We ran PET-OMat-S (machine-learned potential) on CaMgS2 [P4/mmm] and found that its shear modulus (Hill average) is 43.46 GPa, its Young's modulus (Hill average) is 106.6 GPa, its energy relative to the R-3m structure is 48.23 meV/atom, its Poisson's ratio (Hill average) is 0.227, its longitudinal speed of sound in a polycrystal is 6.928 km/s and its transverse speed of sound in a polycrystal is 4.120 km/s.

When Al4GeO8 [C2/m] is calculated with rigid-ion Morse (force field), the shear modulus (Hill average) is 97.64 GPa, the Young's modulus (Hill average) is 252.1 GPa, the Poisson's ratio (Hill average) is 0.291, the longitudinal speed of sound in a polycrystal is 8.969 km/s, the transverse speed of sound in a polycrystal is 4.870 km/s and the elastic Debye temperature is 761.9 K.

When C11b Al2Fe is calculated with PET-OMAD-S (machine-learned potential), the shear modulus (Hill average) is 94.24 GPa, the Young's modulus (Hill average) is 233.1 GPa, the elastic constant C11 is 227.2 GPa, the elastic constant C12 is 122.6 GPa, the elastic constant C13 is 106.2 GPa and the elastic constant C33 is 206.4 GPa.

We ran HSE on PtV5 [C2/m, No. 12] and found that its shear modulus (Hill average) is 81.48 GPa, its Young's modulus (Hill average) is 219.3 GPa, its Poisson's ratio (Hill average) is 0.346, its longitudinal speed of sound in a polycrystal is 6.059 km/s, its transverse speed of sound in a polycrystal is 2.943 km/s and its elastic Debye temperature is 416.2 K.

We ran PET-OMAD-S (machine-learned potential) on ordered InP0.5Sb0.5 [C2/m, No. 12] and found that its shear modulus (Hill average) is 22.78 GPa, its Young's modulus (Hill average) is 60.76 GPa, its Poisson's ratio (Hill average) is 0.334, its longitudinal speed of sound in a polycrystal is 3.700 km/s, its transverse speed of sound in a polycrystal is 1.849 km/s and its elastic Debye temperature is 214.6 K.

We ran PET-MAD-S 1.6 (machine-learned potential) on ordered WNbSi3.5Ge0.5 [I4mm, No. 107] and found that its shear modulus (Hill average) is 158.2 GPa, its Young's modulus (Hill average) is 365.2 GPa, its elastic constant C11 is 379.2 GPa, its elastic constant C12 is 38.83 GPa, its elastic constant C13 is 79.91 GPa and its elastic constant C33 is 436.9 GPa.

We ran MACE-MPA-0 (machine-learned potential) on Al3Lu2Pt [R-3m, No. 166] and found that its shear modulus (Hill average) is 62.82 GPa, its Young's modulus (Hill average) is 157.9 GPa, its elastic constant C11 is 186.9 GPa, its elastic constant C12 is 68.55 GPa, its elastic constant C13 is 67.23 GPa and its elastic constant C33 is 194.6 GPa.

When HfP2Sc [I4_1/amd, No. 141] is calculated with PET-OMAD-S (machine-learned potential), the shear modulus (Hill average) is 71.34 GPa, the Young's modulus (Hill average) is 180.6 GPa, the elastic constant C11 is 324.9 GPa, the elastic constant C12 is 32.87 GPa, the elastic constant C13 is 32.55 GPa and the elastic constant C33 is 311.8 GPa.

When VCu2Pd [I4/mmm] is calculated with SevenNet-0 (machine-learned potential), the shear modulus (Hill average) is 36.21 GPa, the Young's modulus (Hill average) is 99.81 GPa, the highest zone-centre vibration of the computed cell is 270.8 cm⁻¹, the energy of mixing from VCu3 and VPd3 in the P4/mmm structure is -52.22 meV/atom, the Poisson's ratio (Hill average) is 0.378 and the longitudinal speed of sound in a polycrystal is 4.502 km/s.

When AlInO6SnSr [R3, No. 146] is calculated with MACE-MPA-0+D3(BJ) (machine-learned potential), the shear modulus (Hill average) is 51.66 GPa, the Young's modulus (Hill average) is 132.6 GPa, the highest zone-centre vibration of the computed cell is 583.7 cm⁻¹, the energy of mixing from SrIn2SnO6 and SrAl2SnO6 in the R-3 structure is 17.76 meV/atom, the Poisson's ratio (Hill average) is 0.284 and the longitudinal speed of sound in a polycrystal is 5.831 km/s.

We ran MACE-MPA-0 (machine-learned potential) on Pb3ZnSeTe3 [Cm] and found that its shear modulus (Hill average) is 9.34 GPa, its Young's modulus (Hill average) is 23.67 GPa, its Poisson's ratio (Hill average) is 0.267, its longitudinal speed of sound in a polycrystal is 2.064 km/s, its transverse speed of sound in a polycrystal is 1.164 km/s and its elastic Debye temperature is 118.3 K.

We ran EAM (force field) on ZrTiCu [P4/mmm] (remark: doubtful: it relaxed to a cell whose proportions differ from the given one's by over 8%) and found that its shear modulus (Hill average) is 39.62 GPa, its Young's modulus (Hill average) is 105.9 GPa, its elastic constant C11 is 123.8 GPa, its elastic constant C12 is 93.98 GPa, its elastic constant C13 is 97.90 GPa and its elastic constant C33 is 147.9 GPa.

We ran PBEsol+D3(BJ) on CsLiTe [P-6m2] and found that its shear modulus (Hill average) is 13.80 GPa, its Young's modulus (Hill average) is 34.23 GPa, its elastic constant C11 is 42.35 GPa, its elastic constant C12 is 16.41 GPa and its elastic constant C13 is 11.17 GPa.

When AgCuAl2O4 [P-6m2] is calculated with MACE-MPA-0 (machine-learned potential), the shear modulus (Hill average) is 72.21 GPa, the Young's modulus (Hill average) is 188.9 GPa, the elastic constant C11 is 279.0 GPa, the elastic constant C12 is 88.00 GPa, the elastic constant C13 is 77.48 GPa and the elastic constant C33 is 463.5 GPa.

When BiSZn2 [R-3m, No. 166] is calculated with SevenNet-l3i5 (machine-learned potential), the shear modulus (Hill average) is 9.65 GPa, the Young's modulus (Hill average) is 27.32 GPa, the elastic constant C11 is 72.10 GPa, the elastic constant C12 is 50.55 GPa, the elastic constant C13 is 41.06 GPa and the elastic constant C33 is 80.00 GPa.

We ran PET-MAD-S 1.6 (machine-learned potential) on Au2BiCs4P [Amm2, No. 38] and found that its shear modulus (Hill average) is 5.81 GPa, its Young's modulus (Hill average) is 15.55 GPa, its Poisson's ratio (Hill average) is 0.338, its longitudinal speed of sound in a polycrystal is 1.969 km/s, its transverse speed of sound in a polycrystal is 0.975 km/s and its elastic Debye temperature is 95.63 K.